First-principles data

Crystal, Case, Method, "E_ads per adsorbate at 1.0 nm⁻² (average, negative = bound) [eV]", "E_ads per adsorbate at 2.9 nm⁻² (average, negative = bound) [eV]", "E_ads per adsorbate at 3.9 nm⁻² (average, negative = bound) [eV]", "E_ads per adsorbate at 5.9 nm⁻² (average, negative = bound) [eV]", "E_ads per adsorbate at 6.9 nm⁻² (average, negative = bound) [eV]", "E_ads per adsorbate at 7.9 nm⁻² (average, negative = bound) [eV]"
an adlayer of CH3 on Ru(0001), 1.02 nm² cell, rev-vdW-DF2, -2.48, -2.44, -2.42, -2.31, -2.28, -2.25